Calculated properties

NbTaK$_2$Se$_6$ in P4/mmm
functional: LDA
density: 5.444 g/cm³
mean distance to the nearest neighbour: 2.712 Å
lattice constant a: 5.012 Å
lattice constant c: 10.03 Å
mean distance from the Se site to its 2 nearest neighbours: 2.506 Å

ordered W$_{0.5}$Mo$_{0.5}$N in P$\bar{3}$m1, at 4 GPa
functional: r²SCAN
volume: 10 Å³/atom